Simulation summary

According to r²SCAN, SrPtIn3 (Pnma) has a mean net atomic charge of Sr from Bader analysis of 1.34 e, a mean net atomic charge of Pt from Bader analysis of -1.43 e and a mean net atomic charge of In from Bader analysis of 0.03 e. At the r²SCAN level, cubic HfNi₄Al (F-43m, #216) shows a mean net atomic charge of Hf from Bader analysis of 1.58 e, a mean net atomic charge of Ni from Bader analysis of -0.67 e and a mean net atomic charge of Al from Bader analysis of 1.10 e. According to r²SCAN, monoclinic ScTaPt₄ (C2/m, #12) has a mean net atomic charge of Sc from Bader analysis of 1.65 e, a mean net atomic charge of Ta from Bader analysis of 1.62 e and a mean net atomic charge of Pt from Bader analysis of -0.82 e. According to r2SCAN+U+rVV10, rhombohedral Na₃Li₃CoBr₈ (R-3m, #166) has a mean net atomic charge of Na from Bader analysis of 0.87 e, a mean net atomic charge of Li from Bader analysis of 0.91 e, a mean net atomic charge of Co from Bader analysis of 1.15 e and a mean net atomic charge of Br from Bader analysis of -0.81 e. According to r²SCAN, triclinic MgV₄S₈ (P-1, #2) has a mean net atomic charge of Mg from Bader analysis of 1.70 e, a mean net atomic charge of V from Bader analysis of 1.55 e and a mean net atomic charge of S from Bader analysis of -0.99 e. At the r²SCAN level, ZrNb(PO4)3 (R3c) shows a mean net atomic charge of Zr from Bader analysis of 2.84 e, a mean net atomic charge of Nb from Bader analysis of 3.03 e, a mean net atomic charge of P from Bader analysis of 3.92 e and a mean net atomic charge of O from Bader analysis of -1.47 e. According to r²SCAN, Zr2TiPd3 (Imma) has a mean net atomic charge of Zr from Bader analysis of 1.33 e, a mean net atomic charge of Ti from Bader analysis of 1.49 e and a mean net atomic charge of Pd from Bader analysis of -1.38 e. At the r²SCAN level, tetragonal CaNiAl₅ (P4/mmm, #123) shows a mean net atomic charge of Ca from Bader analysis of 1.13 e, a mean net atomic charge of Ni from Bader analysis of -3.44 e and a mean net atomic charge of Al from Bader analysis of 0.46 e. According to r²SCAN, tetragonal Ni₉Ge₄B₂ (I-42m, #121) has a mean net atomic charge of Ni from Bader analysis of -0.01 e, a mean net atomic charge of Ge from Bader analysis of 0.13 e and a mean net atomic charge of B from Bader analysis of -0.20 e. At the r²SCAN level, Sc2VCo3 (R-3m) shows a mean net atomic charge of Sc from Bader analysis of 1.47 e, a mean net atomic charge of V from Bader analysis of 0.44 e and a mean net atomic charge of Co from Bader analysis of -1.13 e. According to r²SCAN, Ag3Ga4 (C2/m) has a mean net atomic charge of Ag from Bader analysis of -0.26 e and a mean net atomic charge of Ga from Bader analysis of 0.20 e. According to r²SCAN, hexagonal Ti₆CuAl (P-6m2, #187) has a mean net atomic charge of Ti from Bader analysis of 0.52 e, a mean net atomic charge of Cu from Bader analysis of -1.67 e and a mean net atomic charge of Al from Bader analysis of -1.45 e. According to r2SCAN+rVV10, triclinic ICl₂ (P1, #1) has a mean net atomic charge of I from Bader analysis of 0.77 e and a mean net atomic charge of Cl from Bader analysis of -0.39 e. At the r2SCAN+rVV10 level, trigonal C₇H₈MnO₇ (P3₂21, #154) shows a mean net atomic charge of Mn from Bader analysis of 1.59 e, a mean net atomic charge of H from Bader analysis of 0.49 e, a mean net atomic charge of C from Bader analysis of 0.47 e and a mean net atomic charge of O from Bader analysis of -1.26 e. At the r²SCAN level, Na2TiO3 (C2/c) shows a mean net atomic charge of Na from Bader analysis of 0.87 e, a mean net atomic charge of Ti from Bader analysis of 2.24 e and a mean net atomic charge of O from Bader analysis of -1.33 e. According to r²SCAN, orthorhombic UFe₅Sn (Pnma, #62) has a mean net atomic charge of U from Bader analysis of 1.21 e, a mean net atomic charge of Fe from Bader analysis of -0.18 e and a mean net atomic charge of Sn from Bader analysis of -0.29 e. According to r²SCAN, cubic HfFeCoSn (F-43m, #216) has a mean net atomic charge of Hf from Bader analysis of 1.37 e, a mean net atomic charge of Fe from Bader analysis of -0.56 e, a mean net atomic charge of Co from Bader analysis of -0.64 e and a mean net atomic charge of Sn from Bader analysis of -0.18 e. At the r²SCAN level, hexagonal platinum monogermanide (P6₃/mmc, #194) shows a mean net atomic charge of Pt from Bader analysis of -0.65 e and a mean net atomic charge of Ge from Bader analysis of 0.65 e. At the r²SCAN level, Ti6ZnIn (Pm-3) shows a mean net atomic charge of Ti from Bader analysis of 0.57 e, a mean net atomic charge of Zn from Bader analysis of -1.64 e and a mean net atomic charge of In from Bader analysis of -1.75 e. According to r²SCAN, orthorhombic ScAlSn (Cmcm, #63) has a mean net atomic charge of Sc from Bader analysis of 1.43 e, a mean net atomic charge of Al from Bader analysis of 0.22 e and a mean net atomic charge of Sn from Bader analysis of -1.66 e. According to r²SCAN, triclinic KAg₂(SeO₃)₂ (P-1, #2) has a mean net atomic charge of K from Bader analysis of 0.87 e, a mean net atomic charge of Ag from Bader analysis of 0.85 e, a mean net atomic charge of Se from Bader analysis of 2.01 e and a mean net atomic charge of O from Bader analysis of -1.10 e. At the r2SCAN+rVV10 level, rhombohedral K₃Ce₃MgSe₈ (R-3m, #166) shows a mean net atomic charge of K from Bader analysis of 0.81 e, a mean net atomic charge of Ce from Bader analysis of 1.86 e, a mean net atomic charge of Mg from Bader analysis of 1.69 e and a mean net atomic charge of Se from Bader analysis of -1.21 e. According to r²SCAN, tetragonal Ca₂FeAgN (P4/mmm, #123) has a mean net atomic charge of Ca from Bader analysis of 1.36 e, a mean net atomic charge of Fe from Bader analysis of 0.23 e, a mean net atomic charge of Ag from Bader analysis of -1.25 e and a mean net atomic charge of N from Bader analysis of -1.70 e. According to r²SCAN, rhombohedral Ba₈W₃Re₂O₂₄ (R-3m, #166) has a mean net atomic charge of Ba from Bader analysis of 1.62 e, a mean net atomic charge of W from Bader analysis of 3.03 e, a mean net atomic charge of Re from Bader analysis of 3.05 e and a mean net atomic charge of O from Bader analysis of -1.17 e.